Compound; Method; Eckart tunneling coefficient of the highest-lying transition state at 100 °C; Eckart tunneling coefficient of the highest-lying transition state at 200 °C; Eckart tunneling coefficient of the highest-lying transition state at 300 °C; Eckart tunneling coefficient of the highest-lying transition state at 400 °C
gas-phase formation of MoO2(NH2NH)Br and HBr from MoO2Br2 and N2H4 by protonolysis; ωB97M-V//ωB97X-D3(BJ); 1; 1; 1; 1